DFT results

At the HSE06 level, the (001) surface of intermetallic Ti5MnIr6 (space group P2/m) (19.8 Å film) (remark: not the ground state; doubtful: it includes the strain energy of another functional's geometry) shows a surface energy of 2.2 J/m².
At the HSE06 level, the La(Sr) defect in SrGeP2 (space group I-42d) (1 in 8) shows a calculated widest gap near the Fermi level of 1.050 eV and a calculated gap between filled and empty levels of 0.000 eV.
According to rVV10, SnGe2Te3 (space group P3m1) has a volume of 31 Å³ per atom.
According to HSE06+D3(BJ), Se substituting for S (site 1 of 4) in Hf2ZrNbS8 (space group P-3m1) (1 in 24) has a substitution energy of 0.6 eV.